Calculations on BaScThZrN4 (P2/m) with r²SCAN yield a bulk modulus K of 158 GPa.
With r²SCAN, we obtain for TaMnCo2 (Fm-3m) a bulk modulus K of 203 GPa.
Calculations on Hf₂ON₂ (C2/c) with r²SCAN yield a bulk modulus K of 227 GPa.
With r2SCAN+rVV10, we obtain for CsCuSc₂Se₄ (Cmcm) a bulk modulus K of 55 GPa.
Calculations on TiCoGa₄Al (P4/mmm) with r²SCAN yield a bulk modulus K of 124 GPa.
Calculations on CuCd2InSe4 (Cm) with r2SCAN+rVV10 yield a bulk modulus K of 56 GPa.
With r²SCAN, we obtain for Co9Ga8Sn2 (P4/mmm) a bulk modulus K of 158 GPa.
With r2SCAN+rVV10, we obtain for LiMgMnIn₁₂Ga₂As₁₆ (C2) a bulk modulus K of 60 GPa.
Calculations on Zr₄CuP₅ (P2/m) with r²SCAN yield a bulk modulus K of 112 GPa.
Calculations on In₈W₇Se₁₅S₇ (P3̄) with r²SCAN yield a bulk modulus K of 27 GPa.
Calculations on Ba₄As₂Te (I4̄2d) with r2SCAN+rVV10 yield a bulk modulus K of 33 GPa.
Calculations on LiVSi₂N₄ (P6₃/mmc) with r2SCAN+rVV10 yield a bulk modulus K of 187 GPa.
Calculations on MgCoGa₄ (Pmma) with r2SCAN+rVV10 yield a bulk modulus K of 95 GPa.
With r²SCAN, we obtain for V₅W₃Re₁₀Al₂ (I4/mmm) a bulk modulus K of 306 GPa.
Calculations on copper zinc silicon sulfide (C2/m) with r2SCAN+rVV10 yield a bulk modulus K of 53 GPa.
Calculations on ZrTeO₅ (C2/c) with r²SCAN yield a bulk modulus K of 204 GPa.